Calculated properties

| crystal | case | functional | remark | distance from the projectile to its nearest atom (at 1.2 fs) [Å] | distance from the projectile to its nearest atom (at 7.1 fs) [Å] | distance from the projectile to its nearest atom (at 13 fs) [Å] | distance from the projectile to its nearest atom (at 19.1 fs) [Å] | distance from the projectile to its nearest atom (at 25.9 fs) [Å] | distance from the projectile to its nearest atom (at 33.3 fs) [Å] |
|---|---|---|---|---|---|---|---|---|---|
| Si(100)-(2×1), with one OH and one H on each dimer, and every OH on the same side of the row, after 3.4 exchanges per nm² of OH for Cl | one impact of a neutral 25 eV Ar atom, incident along the normal, on a line that passes 1.39 Å from Cl 1.9 Å above the top and 1.74 Å from Si 0.1 Å below the top, slab at 0 K, depths below the host's highest atom, negative above it | r2SCAN molecular dynamics | one trajectory, not a mean | 3.70 | 3.10 | 2.55 | 2.08 | 1.90 | 2.26 |